## polar Pca2_1 Hf0.5Zr0.5O2(001) slab between the (110) faces of two molybdenum electrodes shorted together, 8 cation planes thick, ordered alloy, bcc Mo strained to fit the film, single domain, polarization counted from cubic fluorite, with In in place of all the outermost cations and 1/2 O removed for each outermost cation at its top interface, polarized toward the top interface, at the interface that the polarization points away from
r2SCAN+rVV10 results
remark: not checked against measurements; an interface reacted
interfacial Zr–Mo contact density (Zr in the film, Mo in the electrode): 13.9 per nm²
shortest contact distance between film Zr and electrode Mo atoms: 2.95 Å
interatomic distance averaged over Zr(film)···Mo(electrode) contacts: 3.43 Å